compound  symmetry  case  theory  specific surface energy [J/m2]
β-moly disilicide(10-11)  -  -  r²SCAN  2.15
NiAl2  I4/mmm  (101) surface, no spin  r²SCAN  1.68